First-principles data

[r2SCAN+rVV10] hexagonal TiPdGe [P-62m, #189], Hf_Ti, Hf doping level: 16.7%: average DOS within approximately ±0.4 eV of the Fermi level = 0.537 states/eV per atom
[DFT-PBEsol] Sr2RuRhSi2 [P-4m2]: average DOS within approximately ±0.4 eV of the Fermi level = 0.524 states/eV per atom
[DFT-PBEsol] VPt3 [Pm-3m], Mg substituting for Pt, 1 in 24: average DOS within approximately ±0.4 eV of the Fermi level = 0.963 states/eV per atom, DOS spin polarization near E_F = 71.81 %, total spin magnetic moment of the cell = 11.47 μB, largest single-site spin moment (m_max) = 1.521 μB
[TASK] hexagonal Sc4P3Te [P6_3/mmc, #194], Ta_Sc (3-fold site), Ta doping level: 12.5%: average DOS within approximately ±0.4 eV of the Fermi level = 0.305 states/eV per atom